DFT results

Compound; System; Functional; Remark; Average ECN of Ba; Mean distance from Ba to its bonded neighbours [angstrom]; Mean Ba Bader charge [e]; Minimum Ba–oxygen vacancy separation [angstrom]; Mean change of the bond vectors well away from the dopants [angstrom]
isolated slab with 6 metal-atom layers built from bulk ferroelectric Pca21 Hf₀.₅Zr₀.₅O₂ in the (001) orientation; c polar axis, Hf and Zr ordered in alternate planes, 1×2 lateral cell, 2 pairs of OH⁻ (positive face) and H⁺ (negative face), 1 Ba at Hf sites plus 1 O vacancy per 53 Å² cell, dopants in the innermost layers; r2SCAN+rVV10; not checked against measurements; 7.8; 2.623; 1.55; 1.72; 0.14